Calculated properties

LiAg2VO4 [I-42m] was studied in r2SCAN, where its theoretical least direct gap equals 2.03 eV. orthorhombic RhAl2Si [Pnma] (no spin) was studied in r2SCAN, where its formation energy equals -0.55 eV per atom. Within HSE06, tetragonal CuFeS2 [I-42d] is found to have a theoretical band gap of 1.58 eV. In the lab, it shows a band gap of 0.53 eV (chalcopyrite, 298 K). orthorhombic AcFe5P3 [Cmcm] was studied in r2SCAN, where its net magnetic moment equals 1.41 μB per atom. Within r2SCAN+rVV10, rhombohedral MoAuAsS [R3m] is found to have a theoretical band gap of 0.32 eV. Within r2SCAN+rVV10, tetragonal Cu2GaBS4 [I-42m] is found to have a net magnetic moment of 0.00 μB per atom. Within r2SCAN, monoclinic ZrPdB [C2] is found to have a formation energy of -0.81 eV per atom. Within r2SCAN, monoclinic Al3O4(OH) [Cc] is found to have a formation energy of -2.91 eV per atom. orthorhombic Mg3Fe3SnGe2 [Pmmn] was studied in r2SCAN, where its volume equals 17.1 Å³ per atom. TaNbO4F2 [P1] was studied in r2SCAN, where its theoretical least direct gap equals 2.96 eV. monoclinic GaZrO4 [C2/m] was studied in r2SCAN+rVV10, where its density equals 5.05 g/cm³, its energy above competing phases equals 92 meV/atom and its cohesive energy equals 6.11 eV/atom. Within HSE06, with r2SCAN's spin-orbit correction and a shift set by hand, monoclinic Te2S4 [C2/m] (light: 520, lifetime: 1, gap: HSE06, bands: semilocal, shift: -0.15) (remark: with an input set by hand) is found to have a theoretical band gap in the cell of 1.93 eV. Within r2SCAN+U, cubic Ba2NiIrO6 [Fm-3m] is found to have a density of 7.90 g/cm³ and an energy above competing phases of -27 meV/atom. Within r2SCAN+rVV10, Mg5CBi2 [Pnma] is found to have a net magnetic moment of 0.00 μB per atom. Within HSE06 fit to orders, monoclinic La2CuTiO6 [C2/c] (transition: Néel) is found to have a mean-field Néel temperature by the fit to orders in HSE06 of 494 K, a Curie-Weiss temperature by the fit to orders in HSE06 of -600 K, a magnon bandwidth by the fit to orders in HSE06 of 256 meV and a magnon speed by the fit to orders in HSE06 of 101.0 km/s. Sc2Te2S [Pbcn] was studied in r2SCAN+rVV10, where its density equals 4.76 g/cm³, its energy above competing phases equals 82 meV/atom and its cohesive energy equals 4.92 eV/atom.